First-principles data

r2SCAN run on IrRh₃Nb₄ (Pmmm, no. 47) finished: shear modulus = 87.8 GPa, Young's modulus = 235 GPa, Poisson ratio = 0.34, density = 11.5 g/cm³, hydrostatic bulk modulus = 244 GPa, universal anisotropy index = 1.5
r2SCAN run on Al₄Zn₂Y₃ (C2/m, no. 12) finished: shear modulus = 62.3 GPa, Young's modulus = 147 GPa, Poisson ratio = 0.18, density = 4.50 g/cm³, hydrostatic bulk modulus = 74.7 GPa, universal anisotropy index = 0.65